DFT results

Q: What does r²SCAN give for Co on Si's site in zinc-blende SiGe (F-43m) (an ordered alloy, in its lowest form at each charge) (remark: not checked against measurements)?
A: The lowest eigenvalue of the elastic dipole tensor in charge state 0 (positive for lattice expansion) is -4.5 eV, the P2 (q = 0), elastic dipole tensor eigenvalue with P1 ≤ P2 ≤ P3 (positive for expansion) is -4.5 eV and the largest principal value of the elastic dipole tensor in charge state 0 (positive for lattice expansion) is 2.5 eV.

Task: estimate the DD-r2SCAN result for interstitial O next to interstitial O in α-quartz SiO2 (P3221) (in its lowest form at each charge) (remark: not checked against measurements).
Answer: lowest of the three principal elastic dipole components, charge -2, Fermi level pinned to the VBM (positive = lattice dilation) 1.2 eV, intermediate principal value of the elastic dipole tensor (positive = expansive) for charge state -2, Fermi level at the VBM 9.2 eV and elastic dipole tensor, max. principal value (q = -2, EF at VBM, > 0 for expansion) 14.0 eV

Task: estimate the HSE result for the (Si_{N}–B_{Si}) defect complex in beta-silicon nitride (minimum-energy configuration at every charge state) (remark: the supercell may bias an open shell's anisotropy; not checked against measurements).
Answer: lowest of the three principal elastic dipole components, charge +1, Fermi level pinned to the VBM (positive = lattice dilation) -11.6 eV, intermediate principal value of the elastic dipole tensor (positive = expansive) for charge state +1, Fermi level at the VBM 18.0 eV and elastic dipole tensor, max. principal value (q = +1, EF at VBM, > 0 for expansion) 21.7 eV

Q: What does r²SCAN give for S_{Si} in 4H-silicon carbide (P6₃mc) (minimum-energy configuration at every charge state) (remark: the same atoms are lower as another defect; not checked against measurements)?
A: The lowest of the three principal elastic dipole components, charge +1, Fermi level pinned to the VBM (positive = lattice dilation) is -5.3 eV, the intermediate principal value of the elastic dipole tensor (positive = expansive) for charge state +1, Fermi level at the VBM is 0.8 eV and the elastic dipole tensor, max. principal value (q = +1, EF at VBM, > 0 for expansion) is 12.9 eV.

Q: What does r²SCAN give for a vacancy of N in Si2N2O (Cmc21) (in its lowest form at each charge) (remark: the same atoms are lower as another defect; the supercell may bias an open shell's anisotropy; not checked against measurements)?
A: The lowest eigenvalue of the elastic dipole tensor in charge state 0 (positive for lattice expansion) is -14.2 eV, the P2 (q = 0), elastic dipole tensor eigenvalue with P1 ≤ P2 ≤ P3 (positive for expansion) is -0.2 eV and the largest principal value of the elastic dipole tensor in charge state 0 (positive for lattice expansion) is 3.6 eV.

Q: What does DD-r2SCAN give for the (Va_{In}–O_{P}) defect complex in zincblende indium phosphide (minimum-energy configuration at every charge state)?
A: The lowest of the three principal elastic dipole components, charge -1, Fermi level pinned to the VBM (positive = lattice dilation) is -17.3 eV, the intermediate principal value of the elastic dipole tensor (positive = expansive) for charge state -1, Fermi level at the VBM is -13.8 eV and the elastic dipole tensor, max. principal value (q = -1, EF at VBM, > 0 for expansion) is -6.4 eV.

Task: estimate the DD-r2SCAN result for the (Va_{Zr}–W_{Hf}) defect complex in ordered Hf₀.₅Zr₀.₅O₂ (Pc) (chemically ordered alloy, most stable configuration at every charge state) (remark: the supercell may bias an open shell's anisotropy; not checked against measurements).
Answer: lowest of the three principal elastic dipole components, charge -3, Fermi level pinned to the VBM (positive = lattice dilation) 0.5 eV, intermediate principal value of the elastic dipole tensor (positive = expansive) for charge state -3, Fermi level at the VBM 10.5 eV and elastic dipole tensor, max. principal value (q = -3, EF at VBM, > 0 for expansion) 12.6 eV

Q: What does r²SCAN give for the (Va_{Al}–Y_{Al}) defect complex in 2H-aluminum nitride (minimum-energy configuration at every charge state) (remark: not checked against measurements)?
A: The lowest of the three principal elastic dipole components, charge -2, Fermi level pinned to the VBM (positive = lattice dilation) is -3.5 eV, the intermediate principal value of the elastic dipole tensor (positive = expansive) for charge state -2, Fermi level at the VBM is 29.9 eV and the elastic dipole tensor, max. principal value (q = -2, EF at VBM, > 0 for expansion) is 30.9 eV.